compound; space group; case; method; remark; theoretical band gap [eV]; experimental value
orthorhombic In₂MoO₈Te; Cmmm, No. 65; -; hybrid DFT (HSE06); doubtful; 0.7; -
monoclinic Au₂CsF₇; C2/c, No. 15; -; DFT (r2SCAN); -; 2.4; -
(100)-oriented tetragonal C₂CaCoFe surface; I4̄m2, No. 119; 8.5 Å film; DFT-LDA; -; 0.0; -
monoclinic Hf₂Te; C2/m, No. 12; -; hybrid DFT (HSE06); -; 0.0; -
Al3P2Sb; Imm2; -; OFR2; -; 0.9; -
(101)-oriented tetragonal CSi₄ surface; I4₁/amd, No. 141; 10.4 Å film; hybrid DFT (HSE06); -; 0.0; Si0.8C0.2 (alloy, amorphous): band gap 2.0 eV (film, plasma-deposited from SiH4 and C2H4)
(100)-oriented orthorhombic Pb₃S₂Se surface; Immm, No. 71; 6.3 Å film; optPBE-vdW; -; 0.0; -
tetragonal CoCuNiPtRu₄; I4mm, No. 107; -; DFT (r2SCAN); -; 0.0; -